- RaCo2(AsO4)2 (R-3): r2SCAN+U energy above the hull (EAH) 0.0 meV per atom, ρ 5.83 g/cm^3, formation energy with SOC -1.848 eV atom⁻¹
- KH2PO4 (P21): r²SCAN energy above the hull (EAH) 0.0 meV per atom, cohesive energy per atom 4.49 eV atom⁻¹, ρ 2.33 g/cm^3 [experiment: KH2PO4 (I-42d): density = 2.34 g/cm³ (single crystal, 293 K)]